Calculations on Mg2ZnO3 in P4/nmm (-1.5% uniaxial strain parallel to [100]) with DFT (PBEsol) yield a lowest optical-branch frequency at the BZ center (negative for an imaginary mode) of 110.6 1/cm, an average lattice thermal conductivity at 300 K of 14.77 W/m-K, a phonon thermal conductivity perpendicular to the c-axis at 300 K of 16.96 W/m-K, a c-axis lattice thermal conductivity at 300 K of 10.39 W/m-K and a κ_l,avg (300 K, no isotope scattering) of 15.21 W/m-K.

Calculations on lanthanum indate in P21/m with r2SCAN meta-GGA yield a Voigt–Reuss–Hill shear modulus of 42.70 GPa, an isotropic Young's modulus in the Voigt–Reuss–Hill (VRH) scheme of 110.8 GPa, a ν_H of 0.298, an isotropic aggregate V_P of 4.910 km s⁻¹ and a v_t (polycrystal) of 2.634 km s⁻¹.

Calculations on AlGa3N3P in Cm with r2SCAN meta-GGA yield a volumetric mass density of 4.869 g/cm3, a mean nearest-neighbour distance of 1.995 Å, a cell parameter a of 12.33 Å, a lattice constant b of 3.336 Å, a c-axis lattice parameter of 5.753 Å and an angle β between the conventional lattice vectors a and c of 117.0 °.

With DFT (PBEsol), we obtain for In2B3As3Sb2 in Imm2 (P = 16 GPa) a density of states within about 0.2 eV of the Fermi energy of 0.351 states/eV per atom.